Q: What does PBEsol on HSE06 geometries give for Hg on Zr's site in monoclinic ZrO2 [P21/c] (charge -1, spin 1/2, about C1 symmetry, nucleus: Zr with 7 O at 2.01 to 2.33 Å, 4.67 Å from the atom with the most spin) (remark: this charge is never the stable one; the isotropic part is numerically unsure by about 3 MHz; the isotropic part lacks core polarization)?
A: The isotropic ⁹¹Zr hyperfine coupling a is -14.4 MHz.

Task: estimate the PBEsol on HSE06 geometries result for the carbon–strontium complex (C_{O}–Sr_{Hf}) in hafnium zirconate (HfZrO4) [Pc] (polar orthorhombic phase, Hf and Zr in alternate (001) planes, charge +1, spin 1/2, on the O site with 2 Hf and 2 Zr at a mean 2.19 Å, about C1 symmetry, nucleus: Zr with 6 O at 2.03 to 2.31 Å and 1 C at 2.28 Å, 2.28 Å from the atom with the most spin) (remark: this charge is never the stable one; the isotropic part is numerically unsure by about 3 MHz; the isotropic part lacks core polarization).
Answer: isotropic ⁹¹Zr hyperfine coupling a -16.1 MHz

Task: estimate the DD-PBE0 on HSE06 geometries result for N on O's site in ZrSiO4 [I41/amd] (charge +3, spin 1, about C1 symmetry, nucleus: Zr with 8 O at 2.02 to 2.71 Å, 3.68 Å from the atom with the most spin) (remark: this charge is never the stable one; a lower, rearranged state exists; the isotropic part is numerically unsure by about 3 MHz; the isotropic part lacks core polarization).
Answer: isotropic ⁹¹Zr hyperfine coupling a -0.98 MHz

Q: What does DD-PBE0 on HSE06 geometries give for a zirconium-on-yttrium substitution in bixbyite yttrium(III) oxide (charge 0, spin 1/2, on the Y site with 6 O at a mean 2.28 Å, about C3 symmetry, nucleus: Zr with 6 O at 2.17 to 2.25 Å, part of the defect and with the most spin) (remark: hardly checked against measurements for such a metal; much of the isotropic part may be the PAW potential's error; the isotropic part is numerically unsure by about 3 MHz; the orbital term is left out, and may be large; the isotropic part lacks core polarization)?
A: The isotropic ⁹¹Zr hyperfine coupling a is -49.4 MHz.